Formula; Symmetry; Case; measured; Theory; Remark; Result
orthorhombic ScAuS₂; Pnma, no. 62; -; -; r²SCANh; -; low-frequency dielectric constant 15
trigonal TiMgRb₃Br₉; P3̄1m, no. 162; -; -; r²SCAN with independent particles and HSE06's gap; -; "Abbe value 6.4; spread of the absorption onset energy E_onset between polarisations 0.05 eV; electronic contribution to the relative permittivity at the independent-particle level 3.60; photovoltaic efficiency limit for an absorber thickness of 500 nm 6.0 %; α at λ = 589 nm 0.00 per μm"
orthorhombic CoFe₅B₂ (101) surface; Pmn2₁, no. 31; -; -; r²SCAN; -; surface energy per unit area 2.5 J/m^2
orthorhombic CoMnSi₃; Pbcn, no. 60; -; -; r²SCAN; -; ΔH_f -0.3 eV per atom
LiAgCdSnSe4; I-4; temperature: 300; -; Boltzmann equation in r²SCAN; -; "average lattice thermal conductivity at room temperature from the Boltzmann transport equation with r2SCAN 1.48 W m⁻¹ K⁻¹; lowest directional κ_L at room temperature (r2SCAN, phonon BTE) 1.12 W m⁻¹ K⁻¹; κ_L anisotropy (max/min) at room temperature from the r²SCAN phonon BTE 1.47; r2SCAN average phonon linewidth-to-frequency ratio at room temperature 3.6 %; off-diagonal fraction κ_OD/κ_L at room temperature (BTE, r2SCAN) 6.00 %"
Sc2Te2Se; R-3m; (0001) surface; -; r²SCAN+rVV10; -; ionisation energy 5.6 eV
monoclinic KAsP₂O₇; P2₁/c, no. 14; -; -; r²SCAN; -; ΔH_f -2.1 eV per atom
Li2O; Fm-3m; -; formation enthalpy = -142.4 kcal/mol (fluorite type, 298 K); r²SCAN; -; ΔH_f -2.0 eV per atom
orthorhombic Rh₂Mg₂B; Cmmm, no. 65; -; -; r²SCAN; -; total magnetic moment per atom 0.0 μB/atom
tetragonal InLi₃P₂ (112) surface; I4̄2d, no. 122; -; -; r²SCAN; may be polar; surface energy per unit area 0.6 J/m^2
rhombohedral AlGaO₃; R3̄, no. 148; temperature: 300, mass of: Ga, mass: 27.0; -; Boltzmann equation in the hybrid HSE06, with Ga's mass set to 27; -; "direction-averaged lattice thermal conductivity κ_lat at room temperature from the HSE06 phonon BTE with one element's atomic mass altered 23.02 W m⁻¹ K⁻¹; largest eigenvalue of the κ_l tensor at room temperature (Peierls–Boltzmann equation, HSE06, mass of one species rescaled) 23.15 W m⁻¹ K⁻¹; smallest eigenvalue of κ_lat (HSE06, phonon BTE, T = 300 K, one element's mass altered) 22.76 W m⁻¹ K⁻¹; ratio of maximum to minimum directional lattice thermal conductivity at room temperature from the Boltzmann transport equation with HSE06 and a modified atomic mass for one element 1.02; isotopically pure κ_lat at room temperature (orientational average, phonon BTE, HSE06, mass substitution on one element) 23.11 W m⁻¹ K⁻¹; mean relative phonon linewidth at room temperature (BTE, HSE06, one element's mass changed) 1.07 %"
hexagonal GaInZnNi₃; P6̄m2, no. 187; -; -; PBEsol; -; calculated bandgap energy 0.0 eV
monoclinic Ga₂In₇ZnON₉; Cm, no. 8; -; -; r²SCAN; -; calculated E_g^dir 0.07 eV
orthorhombic Be₁₃Cu₂Te₁₄; P222₁, no. 17; -; -; r²SCAN+rVV10; -; "shear modulus 40 GPa; modulus of elasticity in tension 100 GPa"
hexagonal Nb₃AlO₆; P6₃22, no. 182; -; -; r²SCAN; -; total magnetic moment per atom 0.0 μB/atom
trigonal BeSi₂C₂; P3m1, no. 156; -; -; r²SCAN; -; bulk modulus B 173 GPa
cubic Ca₂Sr; Fd3̄m, no. 227; -; -; r²SCAN; -; "crystallographic density D_x 1.88 g/cm³; formation energy with respect to competing phases 40 meV atom⁻¹; atomisation energy per atom 1.95 eV per atom; total density of states (TDOS) at E_F 1.17 per eV per atom"
hexagonal Sn₂Rh₃Ge; P6̄2m, no. 189; -; -; r²SCAN; -; total magnetic moment per atom 0.0 μB/atom
rhombohedral Sc₂GeTe; R3̄m, no. 166; -; -; r²SCAN+rVV10; -; "shear modulus 47 GPa; modulus of elasticity in tension 116 GPa"
trigonal Hf₃TeS₅; P31m, no. 157; -; -; r²SCAN; -; high-frequency dielectric constant ε_∞ (r2SCAN) 8.50
orthorhombic MoPO₄; Cmcm, no. 63; temperature: 300; -; Boltzmann equation in r²SCAN+U; -; "average frequency-normalised phonon broadening at room temperature from r2SCAN+U Boltzmann transport calculations 0.93 %; κ_C/(κ_P + κ_C) at room temperature (r2SCAN+U phonon BTE) 0.72 %"
rhombohedral BiSbS₃; R3m, no. 160; -; -; r²SCAN; -; "crystallographic density D_x 5.38 g/cm³; formation energy with respect to competing phases 59 meV atom⁻¹; atomisation energy per atom 3.04 eV per atom"
ZrSnO4; Pmma; temperature: 300, grain: 20; -; Boltzmann equation in PET-MAD, on a structure that the potential relaxed and DFT didn't; -; "relative coherence contribution to the lattice thermal conductivity at room temperature (BTE, machine-learned potential) 4.02 %; fraction of the scattering of heat-carrying phonons arising from four-phonon (4ph) processes at room temperature in a Boltzmann transport calculation with a machine learning interatomic potential (MLIP) 6.2 %; Λ_50 at room temperature (phonon BTE, MLIP) 36.6 nm; MLIP lattice thermal conductivity in the a direction at room temperature from the phonon BTE 18.52 W m⁻¹ K⁻¹; κ_ph,b (300 K, MLIP + BTE) 24.14 W m⁻¹ K⁻¹; phonon thermal conductivity along the c axis at room temperature from the BTE with an ML potential 13.55 W m⁻¹ K⁻¹"
monoclinic Zn₃TeS₂; Cc, no. 9; -; -; r²SCANh; -; V/N 22 Å³ per atom